formula, space group, method, "volume, as a learned potential alone relaxes it [Å³ per atom]", "formation energy, as a learned potential alone relaxes it [eV per atom]", "energy above rivals, as a learned potential alone relaxes it [meV per atom]"
TeTi3, No. 221, "a learned potential, which relaxed it where DFT didn't", 17.48, -0.309, 118
AgSb6PTe2, P3m1, "a learned potential, which relaxed it where DFT didn't", 28.76, 0.017, 62
Be2GeIr2, No. 164, "a learned potential, which relaxed it where DFT didn't", 13.51, -0.093, 406
GaIr3SiY, No. 187, "a learned potential, which relaxed it where DFT didn't", 16.38, -0.802, 55
CoGe2Zr, No. 71, "a learned potential, which relaxed it where DFT didn't", 15.73, -0.556, 65
HfMoSc2, No. 225, "a learned potential, which relaxed it where DFT didn't", 20.27, 0.332, 390
NaPtSi, No. 62, "a learned potential, which relaxed it where DFT didn't", 16.69, -0.477, 29
Ga2GeIr2, No. 164, "a learned potential, which relaxed it where DFT didn't", 15.65, -0.352, 125
ordered Ge0.8Si1.2P, No. 216, "a learned potential, which relaxed it where DFT didn't", 19.92, -0.021, 91
La6Si4Br5, C2/m, "a learned potential, which relaxed it where DFT didn't", 29.78, -1.398, 80
Cd2Ni2PdZn, No. 123, "a learned potential, which relaxed it where DFT didn't", 14.29, -0.259, 28
Rb3Tl5, No. 13, "a learned potential, which relaxed it where DFT didn't", 42.50, -0.087, 56